DFT results

Task: estimate the r²SCAN result for ZnSnBaSb2 in Cmc2_1, no. 36.
Answer: volume 31.8 Å³ per atom

Q: What does rVV10 give for Bi2BaF12 in P-1, no. 2?
A: The volume is 15.0 Å³ per atom.

Task: estimate the r²SCAN result for Sc2YGa2InN6 in Amm2, no. 38.
Answer: volume 13.6 Å³ per atom

Task: estimate the HSE06 result for Pd2HfO6 in P-31m, no. 162.
Answer: volume 11.0 Å³ per atom